PBEsol+D3 gives Sn₂S₃Se (P2/m) (remark: doubtful: it includes the strain energy of another functional's geometry) an energy relative to the P21/m ordering of 0.722 meV/atom.